Simulation summary

Q: What does HSE06 on r2SCAN geometries give for 4H-SiC (P63mc) doped with 7.6×10²⁰ cm⁻³ Sb (1.56% of the C sublattice) (periodic array of neutral dopants, site beside 4 Si (hexagonal), at the undoped r2SCAN lattice, site symmetry 3m, no spin-orbit coupling) (remark: not checked against measurements; another form is close in energy, and other methods may prefer it)?
A: The band velocity relative to the undoped band's (corrected for the array's band folding, at the Fermi surface) is 0.99, the spectral weight kept by the unfolded band (at the Fermi surface) is 95 %, the share of the band on Sb (at the Fermi surface) is 3.2 % and the share of the band on the replaced atom before doping (at the Fermi surface) is 0.3 %.

Q: What does LDA give for Si:ZrO₂, tetragonal P42/nmc, 6.25% cation-site substitution, dopants ordered into adjacent cation planes in turn perpendicular to the polar-phase b axis (stress-free, Zr30Si2O64 cell) (remark: not checked against measurements)?
A: The mean optical permittivity is 5.47.

Q: What does optB88-vdW//rev-vdW-DF2 give for Ta(CH₃O)N* dissociation into Ta(CH₃O)* and N* on the N-terminated ε-TaN(101̄1) surface (remark: this method puts whole depositions too far uphill)?
A: The reaction energy (each species adsorbed separately) is 0.85 eV.

Task: estimate the r2SCAN result for Ti substituting for Al at the metastable form of the coincidence interface of RuAl(110) with O-terminated α-quartz SiO2(0001) (substituting on the most open Al site, one solute atom per 1.26 nm², matched at 10:6 surface cells, rotated by 0°, SiO2 strained by 1.1% and -1%) (remark: not checked against measurements; an idealized interface, with no sites tried inside the SiO2; the partner has distorted; the clean interface may be only metastable; may not be fully relaxed; the host has moments that may be an artifact; the interface was relaxed in a higher electronic state).
Answer: segregation energy from a substitutional site in bulk RuAl (negative if bound) 0.36 eV

Q: What does ωB97M-V//PBE0-D3(BJ) give for the gas-phase reaction Hf(nPr)(OMe)3 → Hf(OMe)3 + nPr (remark: not checked against measurements)?
A: The bond dissociation enthalpy at 298 K is 304.5 kJ/mol, the Gibbs energy of reaction at 298 K and 1 bar is 240 kJ/mol, the Gibbs energy of reaction at 500 K and 1 bar is 194 kJ/mol and the Gibbs energy of reaction at 700 K and 1 bar is 147 kJ/mol.

Task: estimate the ωB97M-V//ωB97X-D3(BJ) result for the gas-phase ion-pair formation e⁻ + PCl2(NHtBu) → PCl2⁻ + NHtBu⁺ (rearranged) + e⁻ (remark: not checked against measurements).
Answer: thermochemical threshold energy at 0 K 6.64 eV

Task: estimate the LAK + Boltzmann transport with a constant mean free path result for LaAuCd [P6̄2m] (r2SCAN structure) (remark: the same calculation in r2SCAN missed its lab check).
Answer: apparent carrier density from the size of the mean Hall coefficient at 295 K 8.58 ×10²² cm⁻³ and Hall mobility at 295 K per nm of mean free path 0.466 cm²/(V s)

Task: estimate the RPBE on r2SCAN+rVV10 geometries result for an MFM capacitor at 0 V (ferroelectric: tetragonal P4mm PbZr₀.₅Ti₀.₅O₃ (001), both electrodes: Al (001)) (17 cation planes thick, ending in (Zr,Ti)O2, ordered alloy, fcc Al strained to fit the film, abrupt single-domain model) (remark: not checked against measurements; carriers spilled into the film in r2SCAN+rVV10, so barriers and fields reflect a pinned band edge, not the interface).
Answer: out-of-plane electric field in the film (negative if it opposes the polarization) 2.2 MV/cm